Calculated properties

According to r2SCAN, Hf2RhAu in C2/m has a product of resistivity and electron mean free path along the least favourable axis of 36.0 ×10⁻¹⁶ Ω m².
At the r2SCAN level, Pt8Al in I4/mmm shows a dNN(Pt–Pt) of 2.70 Å and a shortest Pt–Al bond length of 2.73 Å.
According to r2SCAN, SrBeAsF in P4/nmm has an average Bader volume of Sr of 17.0 Å³, an average Bader volume of Be of 2.8 Å³, an average Bader volume of As of 35.8 Å³ and an average Bader volume of F of 13.7 Å³.
According to r²SCAN shifted to the HSE06 gap + spin-orbit coupling, α-Bi2O3 has an E_onset (direct absorption, α = 1/μm) of 3.25 eV, a calculated absorption threshold measured from the band-gap energy of 0.16 eV, an E_onset (direct absorption, α = 10/μm) of 3.52 eV, a linear absorption coefficient (direct transitions, 589 nm) of 0.00 per μm and an ideal PCE at 0.5 μm absorber thickness (direct transitions only) of 2.3 %.
At the r2SCAN level, Zr3Co2Al5 in P4/mbm shows an average Bader volume of Zr of 15.9 Å³, an average Bader volume of Co of 23.2 Å³ and an average Bader volume of Al of 13.4 Å³.
According to r²SCAN+rVV10, Rb6GeCl8 in R-3 has an electron band mass of 3.30 m₀.
At the r2SCAN level, Nb4MoSb4 in I4/m shows a CIELAB lightness of 75, a colour parameter a* of 2, a CIELAB b* of 1 and a CIELAB chroma C* of 2.
According to r²SCAN+rVV10, GaCrTe3 in Pnma has a magnetic moment at the Cr site of 3.17 μB.
At the r²SCAN + spin-orbit coupling level, BaAg2Pa2O7 in Immm shows a band gap Eg including spin-orbit coupling (r2SCAN) of 1.60 eV.
At the r2SCAN level, V4SiC2S in P-6m2 shows a magnitude of e²qQ/h at the S site of 3.74 MHz and a highest S NQR frequency of 1.87 MHz.
According to r²SCAN+U+rVV10, K3Ag2NiCl8 in P-3m1 has a formation energy of -1.29 eV/atom.
According to r²SCAN+U+rVV10, Ca2NiO3Br in P4/nmm has a Ni 3d orbital occupancy per atom of 8.1, a normalized first moment of the occupied Ni 3d projected density of states about EF of -3.57 eV, an O 2p orbital occupancy per atom of 5.2, a normalized first moment of the occupied O 2p projected density of states about EF of -2.52 eV, a Br 4p orbital occupancy per atom of 5.7 and a normalized first moment of the occupied Br 4p projected density of states about EF of -2.23 eV.
According to HSE06, AgScP2O7 in P21/c has a calculated direct band gap of 5.30 eV and a calculated band gap with SOC of 5.22 eV.
At the r²SCAN+rVV10 shifted to the HSE06 gap level, BaSrMnTe3 in Pnma shows a refractive index along the a axis at 589 nm of 2.78, a refractive index at 589 nm for light polarized along b of 2.83 and a refractive index along the c axis at 589 nm of 2.80.
At the r²SCAN+rVV10 level, ordered Mg0.25Cd0.75Cl2 in R-3m shows a hull distance of 7 meV per atom, a crystal binding energy relative to isolated atoms of 2.98 eV/atom and a density of 3.70 g/cm³.
According to r²SCAN+rVV10, gratonite (Pb9As4S15) has a me* (DOS) of 2.6 m₀, an effective DOS Nc (T = 300 K) of 1.1e+20 cm⁻³, an energy separation to the next conduction band of 0.00 eV, an effective mass (holes) of 1.8 m₀, a mdh* of 5.4 m₀ and an effective density of states at the valence band edge at 300 K of 3.1e+20 cm⁻³.
According to r2SCAN, ordered BaMg0.5Zn1.5Al2 in P-4m2 has a hyperbolic bandwidth of 0.00 eV and an interband ε2 averaged over 800–2500 nm of 23.
According to r2SCAN, CaP3O9 in C2221 has an EFG tensor eigenvalue Vzz for Ca of 0.36 ×10²¹ V/m², an asymmetry parameter of the electric field gradient at Ca of 0.89, a magnitude of e²qQ/h at the Ca site of 0.356 MHz and a highest Ca NQR frequency of 0.070 MHz.
According to HSE06, SrCoIO6 in P312 has a calculated band gap of 4.18 eV.
According to r²SCAN+rVV10, C10H10F6N2Ti in Ibam has a shortest N–H bond length of 1.03 Å, a shortest H–C bond length of 1.08 Å, a dNN(C–C) of 1.38 Å and a shortest Ti–F bond length of 1.86 Å.
According to r²SCAN+rVV10, Re4O9Cl8 in P-1 has a me* (DOS) of 12 m₀, an effective DOS Nc (T = 300 K) of 1e+21 cm⁻³, an energy separation to the next conduction band of 0.08 eV, a mdh* of 22 m₀, an effective density of states at the valence band edge at 300 K of 2.5e+21 cm⁻³ and an energy separation ΔE to the next valence band of 1.28 eV.
At the r²SCAN+rVV10 level, Rb3Ca2US6 in C2/m shows an EFG tensor eigenvalue Vzz for Ca of 1.06 ×10²¹ V/m², an asymmetry parameter of the electric field gradient at Ca of 0.16, a magnitude of e²qQ/h at the Ca site of 1.05 MHz and a highest Ca NQR frequency of 0.223 MHz.
At the r2SCAN level, SrAu3Sc4O12 in Im-3 shows a shortest Au–O bond length of 2.01 Å, a shortest Sc–O bond length of 2.11 Å and a shortest Sr–O bond length of 2.76 Å.
According to r²SCAN+rVV10, Tl5PaS5 in C2/m has an electron band mass of 1.10 m₀.